DFT results

Q: What does DFT (r2SCAN) give for LaCoS3 (space group Pnma)?
A: The average Bader volume per La atom is 19.3 Å3, the average Bader volume per Co atom is 9.7 Å3 and the average Bader volume per S atom is 21.3 Å3.

Q: What does r2SCAN+rVV10 give for CdTe (space group P4$_2$/mnm, No. 136)?
A: The electron effective mass m* is 0.11 m₀.
Experimentally, CdTe (zincblende, F-43m) has an electron mass of 0.11 m_e (300 K).

Q: What does DFT (r2SCAN) give for TiTaNbRh (space group P4mm, No. 99)?
A: The 4d orbital population per Rh atom (occupied states) is 8.3 and the Rh 4d-band center vs. E$_F$ (occupied states) is -3.36 eV.

Q: What does r2SCAN+U give for Rb$_3$SrCe$_2$O$_6$ (space group C2/m, No. 12)?
A: The main component V$_{zz}$ of the EFG tensor at Sr is 9.27 ×10²¹ V/m², the strontium electric field gradient (EFG) asymmetry parameter is 0.05, the modulus of the strontium nuclear quadrupole coupling e²Qq/h is 68.3 MHz and the highest ν$_{NQR}$(Sr) is 11.4 MHz.

Task: estimate the DFT (r2SCAN) result for ZrNbPd14 (space group P4/mmm).
Answer: resistivity × MFP, worst axis 16.7 ×10⁻¹⁶ Ω m²

Q: What does DFT (r2SCAN) give for K$_2$Tl$_2$OsO$_6$ (space group C2/m, No. 12)?
A: The hole effective mass at 4° from the c axis is 0.14 m₀, the effective hole mass parallel to b is 0.82 m₀ and the m* of holes at 4° from the normal to (100) is 1.7 m₀.

Task: estimate the r2SCAN+U result for spinel CoCr2O4 (space group Fd-3m).
Answer: mean Bader charge on cobalt atoms 1.37 e, mean Bader charge on chromium atoms 1.85 e and mean Bader charge on oxygen atoms -1.27 e

Q: What does hybrid DFT (HSE06) give for RbIrF$_5$ (space group C2/c, No. 15)?
A: The size of the largest magnetic moment inside any iridium atomic sphere is 0.52 μ_B.

Q: What does DFT (r2SCAN) give for rock-salt TmS?
A: The mean Bader charge on thulium atoms is 1.68 e and the mean Bader charge on sulfur atoms is -1.68 e.

Q: What does r2SCAN+rVV10 shifted to the HSE06 gap give for Ag$_3$InAl$_2$Se$_6$ (space group I$\bar{4}$, No. 82)?
A: The ordinary refractive index at 589 nm is 2.86 and the refractive index at 589 nm for light polarized along c is 2.77.

Task: estimate the DFT (r2SCAN) result for RhPd$_3$Pt$_3$ (space group R$\bar{3}$, No. 148).
Answer: E$_{form}$ -0.01 eV per atom

Q: What does DFT (r2SCAN) give for Sr$_2$OsN$_2$ (space group C2/m, No. 12)?
A: The E$_{form}$ is -0.55 eV per atom.

Q: What does DFT (r2SCAN) give for ErRhGa (space group Pnma, No. 62)?
A: The spectral extent of optical hyperbolicity is 0.00 eV and the average interband ε₂ between 800 and 2500 nm is 39.

Task: estimate the DFT (r2SCAN) result for ThNiSiH (space group P3m1, No. 156).
Answer: reflectance at 450 nm 46 %, reflectance at 550 nm 44 %, reflectance at 633 nm 40 % and reflectance at 650 nm 40 %

Q: What does DFT (r2SCAN) give for PdAu$_2$Zn$_4$ (space group Cmmm, No. 65)?
A: The DOS at the Fermi level is 0.31 per eV per atom.

Task: estimate the DFT (r2SCAN) result for Au$_4$InSn$_5$ (space group Immm, No. 71).
Answer: 5d orbital population per Au atom (occupied states) 9.6, Au 5d-band center vs. E$_F$ (occupied states) -5.16 eV, 5s orbital population per In atom (occupied states) 1.6, In 5s-band center vs. E$_F$ (occupied states) -4.92 eV, 5p orbital population per In atom (occupied states) 1.6 and In 5p-band center vs. E$_F$ (occupied states) -3.62 eV

Q: What does DFT (r2SCAN) give for ZrRuB4 (space group Pbam)?
A: The E$_{form}$ is -0.65 eV per atom.

Q: What does DFT (r2SCAN) give for NiPd8Ag2 (space group C2/m)?
A: The nickel 3d density of states at the Fermi energy per eV per nickel atom is 0.62, the palladium 4d density of states at the Fermi energy per eV per palladium atom is 0.90 and the silver 4d density of states at the Fermi energy per eV per silver atom is 0.11.

Task: estimate the r2SCAN+rVV10 result for La4SbNSe2 (space group Cmcm).
Answer: real permittivity ε′ at 633 nm 6.7 and Im(ε) at 633 nm 5.2

Task: estimate the r2SCAN+rVV10 result for C$_{12}$H$_9$BrN$_4$O (space group P$\bar{1}$, No. 2).
Answer: shortest H–N bond length 1.02 Å, shortest C–H bond length 1.08 Å, shortest C–O bond length 1.22 Å, shortest C–N bond length 1.29 Å, shortest C–C distance 1.38 Å and shortest C–Br bond length 1.90 Å

Q: What does r2SCAN+rVV10 give for Na$_4$Bi$_3$MnSe$_8$ (space group R$\bar{3}$m, No. 166)?
A: The bismuth 6s density of states at the Fermi energy per eV per bismuth atom is 0.019, the bismuth 6p density of states at the Fermi energy per eV per bismuth atom is 0.012, the manganese 3d density of states at the Fermi energy per eV per manganese atom is 0.71 and the selenium 4p density of states at the Fermi energy per eV per selenium atom is 0.35.

Q: What does r2SCAN+rVV10 give for La8Te4SeS3 (space group R-3m)?
A: The volume is 29.7 Å³ per atom.

Task: estimate the r2SCAN+rVV10 shifted to the HSE06 gap result for CsTlPbS$_2$ (space group C2/m, No. 12).
Answer: refractive index approximately perpendicular to (001) at a wavelength of 589 nm 2.63, RI at 589 nm (vibration direction 6° from a) 2.86 and n (E ∥ b, λ = 589 nm) 3.21

Q: What does DFT (r2SCAN) give for YNbRh$_2$Bi$_2$ (space group Pmn2$_1$, No. 31)?
A: The effective electron mass in the c direction is 0.55 m₀, the a-axis electron effective mass is 1.2 m₀ and the electron effective mass m$_e$* along the b direction is 2.0 m₀.